Simulation summary

Calculations on the silicon interstitial (Si_i) in ordered ZnSe0.25S0.75 (P-43m, #215) (ordered alloy) with DD-RSH-CAM (remark: the guest may have taken a host atom's site) yield a distance from the Si atom to its nearest neighbour, S (charge +4) of 2.13 Å and a distance from the Si atom to its nearest neighbour, S (charge -2) of 2.17 Å.